Calculated properties

KDyTe2 (R-3m) was studied in r²SCAN, where its volume equals 35.9 Å³/atom.
Ti₄STe₇ (P3m1, No. 156) was studied in BEEF-vdW, where its volume equals 28.2 Å³/atom.